First-principles data

Task: estimate the r²SCAN+rVV10 result for an NbOI2-type monolayer of TiOBr2 (in a form with the cell's two metals shifted opposite ways, on the polar form's lattice) (remark: not checked against measurements).
Answer: total energy with respect to the polar structure 1.91 meV per 8-atom cell

Task: estimate the DFT-PBEsol result for an NbOI2-type monolayer of TaOClI (Cl above, I below) (in a form with no polar shift, on the polar form's lattice) (remark: not checked against measurements; it has no polar well).
Answer: total energy with respect to the polar structure 0.0 meV per 8-atom cell

Q: What does r²SCAN+rVV10 give for an NbOI2-type monolayer of NbOCl2 (at -2% biaxial strain, in a form with no polar shift, on the polar form's lattice) (remark: not checked against measurements; it has no polar well)?
A: The total energy with respect to the polar structure is 0.0 meV per 8-atom cell.